First-principles data

DFT-HSE06 run on 3C-SiC (F-43m), B on C's site next to N on C's site, 3C polytype, charge +1, spin 1/2, about Cs symmetry, nucleus: Si with 3 C at 1.87 to 1.90 Å and 1 B at 1.98 Å, 1.98 Å from the atom with the most spin, mean of 2 alike (remark: the isotropic part lacks core polarization) finished: ²⁹Si principal hyperfine coupling constant (smallest in magnitude) = -0.51 MHz, ²⁹Si principal hyperfine coupling constant (intermediate in magnitude) = -2.40 MHz, largest-magnitude principal component of A(²⁹Si) = -53.9 MHz
DFT-HSE06 run on zircon-type HfSiO4, vanadium at the hafnium position, charge 0, spin 1/2, about D2d symmetry, nucleus: Si with 4 O at 1.63 Å, 2.94 Å from the atom with the most spin, mean of 2 alike (remark: the isotropic part lacks core polarization) finished: ²⁹Si principal hyperfine coupling constant (smallest in magnitude) = -1.76 MHz, ²⁹Si principal hyperfine coupling constant (intermediate in magnitude) = -2.31 MHz, largest-magnitude principal component of A(²⁹Si) = -4.07 MHz
DFT-HSE06 run on diamond cubic Si (Fd-3m), Cr_i-Zn_Si pair, charge -1, spin 5/2, about C3v symmetry, nucleus: Si with 4 Si at 2.36 to 2.41 Å and 1 Cr at 2.77 Å, 2.77 Å from the atom with the most spin, mean of 3 alike (remark: the isotropic part lacks core polarization) finished: ²⁹Si principal hyperfine coupling constant (smallest in magnitude) = -1.03 MHz, ²⁹Si principal hyperfine coupling constant (intermediate in magnitude) = 2.51 MHz, largest-magnitude principal component of A(²⁹Si) = 3.02 MHz